First-principles data

## SrVTeO6 (P312)
r²SCAN (on a learned potential's structures, which DFT didn't relax again where its forces were small, with any size correction from that potential's own relaxations) results
Em (Cu_i, lowest-barrier path): 0.39 eV

## BaSiTeO6 (11-20) surface (P312)
r²SCAN+rVV10 results
surface energy per unit area: 1.2 J/m^2

## BeSiP2 (110) surface (I-42d)
r²SCAN+rVV10 results
ionization energy: 5.8 eV

## ErHfN2 (Fd-3m)
DFT-r2SCAN results
shear modulus G: 174 GPa
elastic modulus (E): 418 GPa

## Cs8(NO2)(N3)7 (P4_2cm)
DFT-r2SCAN results
mass density: 3.37 g/cm^3
formation energy with respect to competing phases: 21 meV atom⁻¹
cohesive energy Ec: 3.93 eV atom⁻¹

## NiPt3 (P4/mmm)
DFT-r2SCAN results
heat of formation: -0.1 eV atom⁻¹

## Nb6O (P-1)
DFT-r2SCAN results
net magnetic moment μ: 0.0 μB per atom

## Ba6CaNi2W3O18 (I4/m)
DFT-r2SCAN results
heat of formation: -2.8 eV atom⁻¹

## Rh3S8 (R-3)
DFT-r2SCAN results
heat of formation: -0.5 eV atom⁻¹

## Mg3Hg(SO4)4 (110) surface (P-4m2)
DFT-r2SCAN results
surface energy per unit area: 0.3 J/m^2

## La3AlTiS7 (11-20) surface (P6_3)
DFT-r2SCAN results
remark: on (11−20), C next to La, H to S
r²SCAN barrier height Eb for dissociative chemisorption of gaseous CH4: 1.42 eV
r2SCAN E_act for CH4_ads dissociation: 1.71 eV
r2SCAN transition-state energy for CH4 dissociation: 1.42 eV
r²SCAN co-adsorption energy of adjacent CH4 fragments: 1.18 eV

## Heusler Cu2HfAl (Fm-3m)
DFT-r2SCAN results
root mean square Fermi velocity: 8.33 10⁵ m/s
intraband plasma frequency for a-axis polarisation: 5.90 eV
b-axis plasma frequency: 5.90 eV
c-axis plasma energy ħω_p: 5.90 eV